1. reaction of IrF* with H* forming Ir* and HF* on Ir(211): harmonic transition-state theory on optB88-vdW//rev-vdW-DF2 (remark: the same calculation in rev-vdW-DF2 missed its lab check on barriers; the saddle is only one stage's, and another may be higher; DFT didn't follow the whole path) log10 of the forward rate constant in site⁻¹ s⁻¹ at 200 °C and unit coverages -0.5, log10 of the forward rate constant in site⁻¹ s⁻¹ at 300 °C and unit coverages 1.8, log10 of the forward rate constant in site⁻¹ s⁻¹ at 400 °C and unit coverages 3.4, log10 of the reverse rate coefficient in s⁻¹ per surface site at 300 °C, for unit coverages of the reacting species 12.1